We ran r²SCAN on Li and Pb on each other's sites in Li8Pb3 (R-3m) (charge: 0) and found that its formation energy of a close antisite pair is 0.97 eV.